With DFT-r2SCAN, we obtain for the 193Ir Mössbauer spectrum of Zr3Ir4Ge2Si2 [Immm] an Ir quadrupole splitting of -2.00 mm/s, a V_zz(Ir) of -12.9 ×10²¹ V/m² and an EFG asymmetry parameter η at the Ir site of 0.18.

With DFT-r2SCAN, we obtain for La2AgAlS5 [Cmc21] a conduction-band polaron mass of 1.8 m₀.

With DFT-HSE06, we obtain for a Se dopant on an Al site in AlN glass (averaged over sites) (remark: this method missed its lab check in oxides; a learned potential made the glass) a vertical transition level (+2 → +1) relative to the valence band maximum of 1.19 eV, a vertical (Franck–Condon) +2 → +1 transition level below the CBM of 2.31 eV, a vertical transition level (+1 → 0) relative to the valence band maximum of 3.32 eV and a vertical (Franck–Condon) +1 → 0 transition level below the CBM of 0.19 eV.

Calculations on C8H4CuN4NiS4 [P42/mmc] (at 300 K) with r2SCAN+rVV10 yield a median phonon mean free path for heat conduction of 6.5 nm and a median relaxation time of heat-carrying phonons of 2.2 ps.

With r2SCAN+rVV10, we obtain for NaHgAuS2 [Pccm] a size of the Hg NMR quadrupolar coupling C_Q of 120 MHz, a highest-frequency Hg NQR line of 62.4 MHz, a V_zz(Au) of -61.3 ×10²¹ V/m², an EFG asymmetry parameter η at the Au site of 0.06, a size of the Au NMR quadrupolar coupling C_Q of 811 MHz and a highest-frequency Au NQR line of 406 MHz.

With DFT-r2SCAN, we obtain for VRuRhPt [Pmmm] a V_zz(Pt) of 4.20 ×10²¹ V/m² and an EFG asymmetry parameter η at the Pt site of 0.36.

With HSE06 + spin-orbit coupling, we obtain for PbBi₄Te₇ [P3̄m1, #164] a thermoelectric power of the undoped crystal parallel to the a axis at room temperature of -14 uV/K, a thermoelectric power of the undoped crystal parallel to the a axis at 600 K of -7 uV/K, a thermoelectric power of the undoped crystal parallel to the a axis at 900 K of -17 uV/K, a thermopower S (undoped, c direction, 300 K) of 343 uV/K and a thermopower S (undoped, c direction, 600 K) of 301 uV/K.

Calculations on the Mössbauer signal from 197Au nuclei in LaAuAl₄ [Cmcm, #63] with DFT-r2SCAN yield an Au quadrupole splitting of 0.31 mm/s, a V_zz(Au) of 2.90 ×10²¹ V/m² and an EFG asymmetry parameter η at the Au site of 0.27.

Calculations on K3Er2BiTe6 [C2/m] with DFT-HSE06 (remark: 4f levels left out) yield a calculated energy gap including spin-orbit interaction of 1.93 eV and a calculated E_g^dir (with SOC) of 1.94 eV.

Calculations on MnAu₆Ge [I4/mmm, #139] with r2SCAN + spin-orbit coupling yield a Mn orbital moment for magnetization along the c axis of 0.013 Bohr magnetons and an orbital moment per Mn atom (M ∥ a) of 0.000 Bohr magnetons.

Calculations on Fe₂Ni₃Pt [C2/m, #12] with r2SCAN + spin-orbit coupling yield a magnetic anisotropy constant K of 0.20 MJ/m³, a magnetic anisotropy energy (MAE) of 0.017 meV per magnetic atom, a magnetocrystalline anisotropy field μ₀H_A of 0.35 T, a magnetic hardness parameter of 0.35 and a theoretical maximum energy product of 293 kJ/m³.

Experiment gives CuFeO2 (R-3m) a formation enthalpy of -127.3 kcal/mol, or -1.38 eV/atom (single crystal, 298 K). Calculations on delafossite CuFeO₂ with PBE0 yield an enthalpy of formation of -1.29 eV per atom.